monoclinic ZrO2 (space group P21/c), Ta on Zr's site next to interstitial H, charge 0, atom: Ta with 1 H at 1.75 Å and 7 O at 1.96 to 2.31 Å, part of the defect | r²SCAN ΔSCF (remark: such values missed their lab check, which had only other elements; the frozen core may make Ta's shifts 10 to 20% too large) | Ta 4f binding energy minus that of tantalum substituting for zirconium in charge state +1: -1.01 eV | initial-state Ta 4f binding-energy shift with respect to the Ta_Zr defect with charge +1: -0.90 eV | core-hole screening contribution to the Ta 4f binding-energy shift with respect to substitutional Ta_Zr with charge +1: -0.11 eV
monoclinic HfO2(001) film with TaN(001) top and bottom electrodes, Ta atom (bonded to 1 O at 2.02 Å and 5 N at 2.06 to 2.22 Å; bonded to the added O; 2.3 Å into the electrode from the electrode's outer plane) at interstitial O (3.4 Å into the electrode from the electrode's outer plane) in a stack | r²SCAN ΔSCF (remark: atoms' shifts narrowly missed their lab check; one small model of the interface; the stack has a lower, rebuilt form; includes a wider rearrangement of the stack) | Ta 4f core-level shift (CLS) referenced to the same atom in the defect-free cell: 0.69 eV